- LiRuO3 (R3c, no. 161): DFT (PBEsol) ΔHf -1.40 eV per atom
- Ba3NiO4 (R-3c, no. 167), biaxial ε∥ = +1%, (0001) plane: DFT (PBEsol) unit cell dimension a 7.816 Å, lattice parameter c 16.34 Å, volumetric mass density 6.161 g/cc, average nearest-neighbor distance ⟨dNN⟩ 2.268 Å, shortest O–neighbor distance in the first coordination shell 1.817 Å, d_max from O to its first coordination shell 2.719 Å
- CaZrN2O8 (P-3, no. 147): MACE-MPA-0 (machine-learned potential) ΔHf -1.34 eV per atom
- In2GaPSb2 (I-4m2): MACE-MPA-0 (machine-learned potential) ΔHf -0.15 eV per atom